Computed values

| formula | symmetry | functional | bulk modulus [GPa] |
|---|---|---|---|
| Ta3Nb2 | R-3m | PBEsol | 198 |